Computed values

ordered Mg₀.₅Zn₀.₅Te₀.₅Se₀.₅ [No. 160] was studied in r2SCAN+rVV10, where its density equals 4.51 g/cm³, its energy above competing phases equals 38 meV/atom and its cohesive energy equals 3.14 eV/atom.
Within DFT (r2SCAN), ZrCrSi (210) [No. 62] (ISPIN = 1) is found to have a surface energy of 2.19 J/m².
Within DFT (r2SCAN), LaCu₂Sn₂ (103) [No. 129] is found to have a work function of 4.08 eV.
Within DFT (r2SCAN), Ba₃Sc₂TiO₈ [No. 123] (ISPIN = 1) is found to have a density of 5.50 g/cm³ and a cohesive energy of 6.37 eV/atom.